Computed values

With GGA-PBEsol, we obtain for the solute Bi on the (100) surface of copper (Cu) (No. 225) (unreconstructed, with the step along [011], on the vicinal (9 -1 1) surface with terraces 11.4 Å wide, one Bi per 7.6 Å of step, relative to Bi in place of a top-layer Cu atom in the terrace's middle) (remark: not checked against measurements; the guest largely left this site as it relaxed) a site energy (in place of a top-layer Cu atom at the step's foot) of 0.79 eV.

With r²SCAN (VASP), we obtain for Mo on Sc's site at the antiphase boundary on (111) in scandium trialuminide (Al3Sc) (No. 221) (with a shift of 1/2[1-10], relative to its site in the bulk) (remark: not checked against measurements; the reference site may not be converged) a site energy (1.2 Å from the fault's middle, beside 11 Al and 1 Sc) of -0.811 eV, a site energy (3.5 Å from the fault's middle, beside 12 Al) of -0.162 eV, a site energy (5.9 Å from the fault's middle, beside 12 Al) of 0.081 eV and a site energy (8.3 Å from the fault's middle, beside 12 Al) of -0.058 eV.

With HSE06 on r²SCAN geometries (VASP), we obtain for O on N's site at the intrinsic stacking fault on (111) in aluminum nitride (AlN) (No. 216) (charge +1, relative to its site in the bulk on the polar fault's lower-energy side) (remark: not checked against measurements; uncertain by about 0.02 eV from the potential step across the fault) a site energy (0.3 Å from the fault's middle towards the anion face, in hexagonal stacking) of 0.318 eV, a site energy (2.2 Å from the fault's middle towards the cation face, in hexagonal stacking) of 0.069 eV and a site energy (4.7 Å from the fault's middle towards the cation face, in cubic stacking) of -0.004 eV.

Calculations on Be on Ag's site at the coherent twin boundary on (111) in silver (Ag) (No. 225) (relative to its site in the bulk) with RPBE on rescaled r²SCAN geometries (VASP) (remark: not checked against measurements) yield a site energy (0.0 Å from the fault's middle, in hexagonal stacking) of -0.010 eV and a site energy (2.4 Å from the fault's middle, in cubic stacking) of 0.004 eV.

With HSE06 on r²SCAN geometries (VASP), we obtain for Ti on B's site at the coherent twin boundary on (111) in boron phosphide (BP) (No. 216) (a rotation twin, charge +1, relative to its site in the bulk on the polar fault's lower-energy side) (remark: not checked against measurements; uncertain by about 0.005 eV from the potential step across the fault) a site energy (1.0 Å from the fault's middle towards the anion face, in hexagonal stacking) of 0.187 eV and a site energy (1.6 Å from the fault's middle towards the cation face, in cubic stacking) of -0.258 eV.

With PBEsol on rescaled r²SCAN geometries (VASP), we obtain for interstitial Cu at the intrinsic stacking fault on (111) in AlSb (F-43m) (charge +1, relative to its lowest site in the bulk on the polar fault's lower-energy side) (remark: not checked against measurements; uncertain by about 0.005 eV from the potential step across the fault) a site energy (0.0 Å from the fault's middle, beside 3 Al and 3 Sb) of -0.066 eV.